We ran MACE-MPA-0 (machine-learned potential) on BiMnSbSc<sub>3</sub>Zr<sub>3</sub> (P-6) and found that its shear modulus (Hill average) is 37.08 GPa, its Young's modulus (Hill average) is 92.93 GPa, its highest zone-centre vibration of the computed cell is 193.5 cm⁻¹, its energy of mixing from Sc3Zr3MnSb2 and Sc3Zr3MnBi2 in the P-62m structure is 3.327 meV/atom, its Poisson's ratio (Hill average) is 0.253 and its longitudinal speed of sound in a polycrystal is 4.149 km/s.

When AgCu<sub>3</sub>Hg<sub>2</sub>Se<sub>4</sub>Si<sub>2</sub>Te<sub>4</sub> (C2) is calculated with MACE-MPA-0+D3(BJ) (machine-learned potential), the shear modulus (Hill average) is 13.95 GPa, the Young's modulus (Hill average) is 38.41 GPa, the highest zone-centre vibration of the computed cell is 343.8 cm⁻¹, the energy of mixing from Cu2HgSiSe2Te2 and Ag2HgSiSe2Te2 in the Aem2 structure is 9.415 meV/atom, the Poisson's ratio (Hill average) is 0.376 and the longitudinal speed of sound in a polycrystal is 3.329 km/s.

When Ag<sub>2</sub>BGaO<sub>4</sub> (I-4) is calculated with DFT-PBEsol, the shear modulus (Hill average) is 24.38 GPa, the Young's modulus (Hill average) is 69.46 GPa, the elastic constant C11 is 204.2 GPa, the elastic constant C12 is 137.0 GPa and the elastic constant C13 is 135.1 GPa.

When TiNbVIr (F-43m) is calculated with MACE-MPA-0 (machine-learned potential), the shear modulus (Hill average) is 58.16 GPa, the Young's modulus (Hill average) is 161.6 GPa, the elastic constant C11 is 373.9 GPa, the elastic constant C12 is 176.8 GPa, the elastic constant C44 is 40.26 GPa and the Poisson's ratio (Hill average) is 0.389.